When the complex formed by a magnesium substitutional on aluminum and a nitrogen substitutional on oxygen in α-alumina (charge 0, spin 1, about C1 symmetry, nucleus: O with 4 Al at 1.86 to 1.99 Å, 2.58 Å from the atom with the most spin) is calculated with HSE06, the principal ¹⁷O hyperfine value (smallest in size) is -1.25 MHz, the principal ¹⁷O hyperfine value (middle in size) is -1.32 MHz, the principal ¹⁷O hyperfine value (largest in size) is -16.2 MHz and the core-polarization part of the isotropic ¹⁷O hyperfine coupling is 3.79 MHz.
We ran HSE06 on the complex formed by an indium substitutional on hafnium and a lanthanum substitutional on hafnium in monoclinic hafnium oxide (charge -1, spin 1/2, about C1 symmetry, nucleus: O with 1 O at 2.12 Å and 3 Hf at 2.16 to 2.18 Å, with the most spin) (remark: this charge is never the stable one) and found that its principal ¹⁷O hyperfine value (smallest in size) is 6.96 MHz, its principal ¹⁷O hyperfine value (middle in size) is 7.68 MHz, its principal ¹⁷O hyperfine value (largest in size) is -233 MHz and its core-polarization part of the isotropic ¹⁷O hyperfine coupling is 68.7 MHz.
When the complex formed by a carbon substitutional on oxygen and a lanthanum substitutional on zirconium in monoclinic zirconia (charge 0, spin 1/2, on the O site with 4 Zr at a mean 2.21 Å, about C1 symmetry, nucleus: O with 4 Zr at 2.20 to 2.24 Å, 2.72 Å from the atom with the most spin) is calculated with HSE06, the principal ¹⁷O hyperfine value (smallest in size) is -2.47 MHz, the principal ¹⁷O hyperfine value (middle in size) is -2.64 MHz, the principal ¹⁷O hyperfine value (largest in size) is -9.29 MHz and the core-polarization part of the isotropic ¹⁷O hyperfine coupling is 1.41 MHz.